{"compound": "amorphous Ga-Zn-O with Ga:Zn = 5:1", "system": "Ga atom (neighbours O at 1.82, 1.87, 1.92 and 1.98 Å; nearest metal Ga at 2.84 Å; 1.67 Å from the defect) at an O vacancy (charge +1; the missing O was bonded to 3 Ga; nearest metals Ga at 1.7 Å, Ga at 1.7 Å, Ga at 1.9 Å, Ga at 3.2 Å and Zn at 3.3 Å)", "method": "HSE06 on r2SCAN geometries", "remark": "not checked against measurements; a learned potential made the glass; this method's Ga and In couplings were 30 to 70% too small in two measured radicals; the isotropic part lacks core polarization; this form is never the stable one in HSE06", "isotropic component of the ⁶⁹Ga hyperfine coupling tensor [MHz]": 590, "principal value of A(⁶⁹Ga) with the smallest magnitude [MHz]": 562, "principal value of A(⁶⁹Ga) with the second-largest magnitude [MHz]": 564, "largest-magnitude principal component of the gallium-69 hyperfine interaction [MHz]": 644}
{"compound": "amorphous In-Ga-O with In:Ga = 1:5", "system": "Ga atom (neighbours O at 1.84, 1.86, 1.87 and 1.89 Å; nearest metal Ga at 3.08 Å; 4.4 Å from the defect) at an O vacancy (charge +1; the missing O was bonded to 1 In and 2 Ga; nearest metals Ga at 1.6 Å, Ga at 1.7 Å, In at 2.6 Å, Ga at 3.3 Å and In at 3.7 Å)", "method": "HSE06 on r2SCAN geometries", "remark": "not checked against measurements; a learned potential made the glass; this method's Ga and In couplings were 30 to 70% too small in two measured radicals; the isotropic part lacks core polarization; this form is never the stable one in HSE06", "isotropic component of the ⁶⁹Ga hyperfine coupling tensor [MHz]": 80.5, "principal value of A(⁶⁹Ga) with the smallest magnitude [MHz]": 76.8, "principal value of A(⁶⁹Ga) with the second-largest magnitude [MHz]": 77.4, "largest-magnitude principal component of the gallium-69 hyperfine interaction [MHz]": 87.4}
{"compound": "amorphous In-Ga-Zn oxide (In:Ga:Zn = 1:3:6)", "system": "Ga atom (neighbours O at 1.81, 1.81, 1.87 and 1.99 Å; nearest metal Zn at 2.87 Å; 5.68 Å from the defect) at an O vacancy holding one H (charge 0; as H on metal; the missing O was bonded to 1 Ga and 3 Zn; nearest metals Ga at 1.8 Å, Zn at 1.9 Å, Zn at 2.2 Å, Zn at 2.7 Å and Zn at 3.3 Å)", "method": "LAK on r2SCAN geometries", "remark": "not checked against measurements; a learned potential made the glass; the isotropic part lacks core polarization; this form is never the stable one in HSE06", "isotropic component of the ⁶⁹Ga hyperfine coupling tensor [MHz]": 54.0, "principal value of A(⁶⁹Ga) with the smallest magnitude [MHz]": 28.0, "principal value of A(⁶⁹Ga) with the second-largest magnitude [MHz]": 33.0, "largest-magnitude principal component of the gallium-69 hyperfine interaction [MHz]": 99.0}
{"compound": "amorphous In-Ga-O with In:Ga = 2:1", "system": "Ga atom (neighbours O at 1.83, 1.84 and 1.86 Å; nearest metal Ga at 3.20 Å; 1.77 Å from the defect) with the most spin in its sphere at an O vacancy (charge +1; the missing O was bonded to 1 In and 2 Ga; nearest metals Ga at 1.8 Å, Ga at 2.1 Å, In at 2.3 Å, In at 3.1 Å and In at 3.5 Å)", "method": "HSE06 on r2SCAN geometries", "remark": "not checked against measurements; a learned potential made the glass; it may ionize in a larger cell; this method's Ga and In couplings were 30 to 70% too small in two measured radicals; the isotropic part lacks core polarization; this form is never the stable one in HSE06", "isotropic component of the ⁶⁹Ga hyperfine coupling tensor [MHz]": 1510, "principal value of A(⁶⁹Ga) with the smallest magnitude [MHz]": 1451, "principal value of A(⁶⁹Ga) with the second-largest magnitude [MHz]": 1454, "largest-magnitude principal component of the gallium-69 hyperfine interaction [MHz]": 1627}